Calculations on MgVO2 (space group R-3m, No. 166) with r2SCAN+U yield a net magnetic moment of 0.00 μB/atom.